Computed values

PBE0 gives the Al_Sc–v_O center in C-type scandium oxide a transition level above valence band (+2/+1) of 4.17 eV, a transition level above valence band (+1/0) of 4.78 eV and a transition level above valence band (0/-1) of 5.86 eV.
r2SCAN+rVV10 with HSE06 band edges predicts that v_F in C₁₃H₈AgF₃N₂O₃S₂ (P1̄) (site 2i at 0.33 0.92 0.91) has a transition level above valence band (0/-1) of 2.93 eV and a transition level below conduction band (0/-1) of 0.48 eV.
HSE06 hybrid DFT gives Fe_Al in CdAlAsSe (R3m) a transition level above valence band (0/-1) of 0.89 eV and a transition level below conduction band (0/-1) of 1.11 eV.
HSE06 hybrid DFT predicts that Zr_Y in BaYCuSe₃ (Cmcm) (remark: further charges may be stable) has a transition level above valence band (+1/0) of 1.47 eV and a transition level below conduction band (+1/0) of 0.30 eV.
r2SCAN with HSE06 band edges gives Mgᵢ in CaMgP₂O₇ (calcium magnesium pyrophosphate) (P1̄) (remark: further charges may be stable) a transition level above valence band (+2/0) of 5.19 eV and a transition level below conduction band (+2/0) of 2.03 eV.
DD-RSH-CAM predicts that O_N in La₃BO₃N₂ (Pnma) (site 4c at 0.23 0.25 0.53) has a transition level above valence band (+1/0) of 2.67 eV and a transition level below conduction band (+1/0) of 0.01 eV.
HSE06 hybrid DFT gives Ca_Al in Ca₁₁Al₁₄O₃₂ (C2) (site 4c at 0.02 0.13 0.29) (remark: further charges may be stable) a transition level above valence band (0/-1) of 1.20 eV and a transition level below conduction band (0/-1) of 3.70 eV.
r2SCAN+rVV10 with HSE06 band edges predicts that Sr_Ag in BaLaAgSe₂S (Cmcm) has a transition level above valence band (+1/0) of 2.26 eV and a transition level below conduction band (+1/0) of 0.05 eV.
DD-RSH-CAM predicts that Fᵢ in LiSbF₆ (lithium hexafluoroantimonate) (R3̄) has a transition level above valence band (+1/0) of 3.92 eV, a transition level below conduction band (+1/0) of 8.72 eV, a transition level above valence band (0/-1) of 6.58 eV and a transition level below conduction band (0/-1) of 6.06 eV.
HSE06 hybrid DFT gives S_O in low quartz (silica) (remark: S_O(+2) may not be converged; the host may rearrange around S_O(+2)) a transition level above valence band (+2/+1) of 0.05 eV and a transition level below conduction band (+2/+1) of 7.74 eV.
PBE0 predicts that the Ga_Al–Mg_Al center in corundum (alumina) has a transition level above valence band (+2/+1) of 0.57 eV, a transition level above valence band (+1/0) of 0.66 eV and a transition level above valence band (0/-1) of 1.09 eV.
r2SCAN meta-GGA gives C on O's site next to Ta on Hf's site in monoclinic HfO2 (P21/c) a transition level above valence band (+4/+3) of 1.75 eV, a transition level above valence band (+3/+2) of 1.60 eV, a transition level above valence band (+2/-1) of 1.87 eV and a transition level above valence band (-1/-2) of 4.73 eV.
HSE06 hybrid DFT predicts that Fe on Y's site in BaYAgSe3 (Cmcm) has a transition level above valence band (0/-1) of 0.37 eV and a transition level below conduction band (0/-1) of 1.70 eV.
HSE06 hybrid DFT predicts that Al_Mg in brannerite-type magnesium metavanadate has a transition level above valence band (+1/0) of 3.57 eV and a transition level below conduction band (+1/0) of 0.58 eV.
HSE06 hybrid DFT predicts that Sᵢ in Bi₃GaS₆ (Cmc2₁) (remark: further charges may be stable) has a transition level above valence band (+4/+2) of 0.86 eV, a transition level below conduction band (+4/+2) of 1.28 eV, a transition level above valence band (+2/0) of 1.20 eV, a transition level below conduction band (+2/0) of 0.95 eV, a transition level above valence band (0/-2) of 1.56 eV and a transition level below conduction band (0/-2) of 0.59 eV.
DD-RSH-CAM predicts that v_O in ZnTa₂O₆ (zinc tantalate) (P4₂/mnm) (site 4f at 0.31 0.31 0) (remark: further charges may be stable) has a transition level above valence band (+2/0) of 4.21 eV and a transition level below conduction band (+2/0) of 1.25 eV.
r2SCAN meta-GGA predicts that the O_N–v_N center in zinc-blende boron nitride (remark: O_N–v_N can rearrange into a lower defect) has a transition level above valence band (+2/0) of 2.48 eV.
r2SCAN meta-GGA gives the C_P–Cd_In center in InP (indium phosphide) (remark: C_P–Cd_In(+2) can rearrange into a lower defect; the host may rearrange around C_P–Cd_In(+2); C_P–Cd_In can rearrange into a lower defect) a transition level above valence band (+2/-1) of -0.19 eV.
DD-RSH-CAM predicts that P_Cd in chalcopyrite cadmium tin phosphide (I4̄2d) has a transition level above valence band (+3/+2) of 0.15 eV, a transition level below conduction band (+3/+2) of 1.07 eV, a transition level above valence band (+2/+1) of 0.33 eV, a transition level below conduction band (+2/+1) of 0.90 eV, a transition level above valence band (+1/0) of 1.17 eV and a transition level below conduction band (+1/0) of 0.06 eV.
HSE06 hybrid DFT predicts that Co_Ba in rock-salt barium oxide (Fm3̄m) has a transition level above valence band (+2/+1) of 0.55 eV, a transition level below conduction band (+2/+1) of 2.78 eV, a transition level above valence band (+1/0) of 1.64 eV, a transition level below conduction band (+1/0) of 1.68 eV, a transition level above valence band (0/-1) of 2.36 eV and a transition level below conduction band (0/-1) of 0.97 eV.
r2SCAN meta-GGA gives the Fᵢ–Fᵢ center in cubic indium oxide (remark: F_i–F_i can rearrange into a lower defect) a transition level above valence band (-1/-2) of 0.68 eV.
HSE06 hybrid DFT predicts that Se_N in Zr₂N₂Se (P6₃/mmc) has a transition level above valence band (+1/0) of 1.14 eV and a transition level below conduction band (+1/0) of 0.01 eV.
DD-RSH-CAM gives Cl_O in C₆H₄CsNO₃ (P2₁/c) (site 4e at 0.14 0.49 0.16) a transition level above valence band (+1/0) of 2.86 eV, a transition level below conduction band (+1/0) of 2.71 eV, a transition level above valence band (0/-1) of 4.89 eV and a transition level below conduction band (0/-1) of 0.69 eV.
r2SCAN+rVV10 with HSE06 band edges gives v_Mg in B8 magnesium telluride a transition level above valence band (+2/-2) of 0.21 eV and a transition level below conduction band (+2/-2) of 1.30 eV.
r2SCAN with HSE06 band edges predicts that Moᵢ in tetragonal zirconia (remark: further charges may be stable) has a transition level above valence band (+6/+5) of 2.15 eV, a transition level below conduction band (+6/+5) of 3.56 eV, a transition level above valence band (+5/+3) of 2.49 eV, a transition level below conduction band (+5/+3) of 3.22 eV, a transition level above valence band (+3/+2) of 2.65 eV and a transition level below conduction band (+3/+2) of 3.06 eV.
r2SCAN with HSE06 band edges predicts that O_N in cubic antiperovskite Ca₃BiN has a transition level above valence band (+1/0) of 1.04 eV and a transition level below conduction band (+1/0) of 0.01 eV.
HSE06 hybrid DFT predicts that an Er atom occupying an Ag lattice site in GaInAg2Se4 (I-4, #82) (2a (0, 0, 0)) (remark: further charges may be stable; 4f levels left out) has a transition level above valence band (+2/+1) of 1.14 eV, a transition level below conduction band (+2/+1) of 0.05 eV, a transition level above valence band (+1/0) of 1.17 eV and a transition level below conduction band (+1/0) of 0.01 eV.
HSE06 hybrid DFT gives Cl_O in C₇H₁₄N₂O₄ (P1̄) (site 2i at 0.37 0.53 0.31) a transition level above valence band (+1/-1) of 3.83 eV and a transition level below conduction band (+1/-1) of 2.16 eV.
r2SCAN with HSE06 band edges predicts that Zr_Tm in LaTmO₃ (Pnma) (remark: 4f levels left out) has a transition level above valence band (-2/-3) of 5.69 eV and a transition level below conduction band (-2/-3) of 0.76 eV.
HSE06 hybrid DFT gives interstitial P in Ga2SbP (I-42d) (remark: further charges may be stable) a transition level above valence band (+1/-1) of 0.70 eV and a transition level below conduction band (+1/-1) of 0.90 eV.
HSE06 hybrid DFT gives W_N in ScWN₃ (P2₁/m) (site 2e at 0.78 0.25 0.76) (remark: further charges may be stable) a transition level above valence band (+1/0) of 1.99 eV and a transition level below conduction band (+1/0) of 0.59 eV.
r2SCAN+rVV10 with HSE06 band edges predicts that N on Te's site in GeSb2Te4 (R3m) (site 3a at 0 0 0.11) has a transition level above valence band (0/-1) of 0.00 eV and a transition level below conduction band (0/-1) of 0.40 eV.